- Ga3Al5P7As in R3m, neutral Ga vacancy defect (site 2 of 3), 48-atom cell, from the pure elements: HSE (remark: doubtful: it includes the strain energy of another functional's geometry) formation energy 5.70 eV
- CaMgGe in P31m, neutral Ge vacancy defect (next to 3 Ca and 6 Mg), 27-atom cell, from the pure elements: SCAN+rVV10 (remark: doubtful: it includes the strain energy of another functional's geometry) formation energy 2.81 eV
- Hf2CoCu3Al2 in P3m1, neutral Co vacancy defect, 32-atom cell, from the pure elements: r2SCAN+rVV10 formation energy 1.65 eV
- CuInSn2 in P4/mmm, neutral Cu vacancy, 32-atom cell, from the pure elements: r²SCAN formation energy -0.42 eV
- TaVMn in Imma, neutral V-on-Ta antisite, 36-atom cell, from the pure elements: r²SCAN (remark: doubtful) formation energy -0.81 eV
- Au2SnSb2 in R-3m, neutral Cu in an interstitial position, 35-atom cell, from the pure elements: GGA-PBEsol (remark: doubtful) formation energy 0.35 eV
- PdNi3Au3In3 in P3m1, neutral Au vacancy (next to 3 Au, 3 In and 5 Ni), 30-atom cell, from the pure elements: GGA-PBEsol formation energy 1.76 eV
- Mo3VS6Se2 in Cm, neutral vanadium on the Mo site (next to 6 S), 24-atom cell, from the pure elements: r2SCAN+rVV10 (remark: doubtful: it includes the strain energy of another functional's geometry) formation energy -0.16 eV
- Ga4Al2P3As3 in Pm, neutral Al on the As site (site 1 of 3), 24-atom cell, from the pure elements: LDA (remark: doubtful: it includes the strain energy of another functional's geometry) formation energy 3.20 eV
- Ti2TaNbC4 in Pmmm, neutral Nb-on-Ta antisite, 32-atom cell, from the pure elements: OFR2 (remark: doubtful: it includes the strain energy of another functional's geometry) formation energy 0.16 eV
- LaHfRh2 in P4/mmm, neutral Hf vacancy defect, 32-atom cell, from the pure elements: HSE (remark: doubtful: it includes the strain energy of another functional's geometry) formation energy 3.64 eV
- Ta2Nb6AsP7 in Pm, neutral Ta-on-Nb antisite (site 2 of 6), 32-atom cell, from the pure elements: LAK (remark: doubtful: it includes the strain energy of another functional's geometry) formation energy 0.10 eV
- PdTa2Te6 in C2/m, neutral Te vacancy (site 1 of 3), 27-atom cell, from the pure elements: HSE (remark: doubtful: it includes the strain energy of another functional's geometry) formation energy 2.68 eV
- Nb2MoRu in P4/mmm, neutral Nb-on-Ru antisite, 32-atom cell, from the pure elements: MS2 (remark: doubtful: it includes the strain energy of another functional's geometry) formation energy 0.53 eV
- Mg3Ru2Ga3 in P-62m, neutral Ru vacancy defect, 24-atom cell, from the pure elements: r²SCAN formation energy 0.80 eV
- NiIn2Te4 in I-4, neutral In vacancy defect (site 2 of 2), 35-atom cell, from the pure elements: PET-OMat-S (machine-learned potential) formation energy 1.39 eV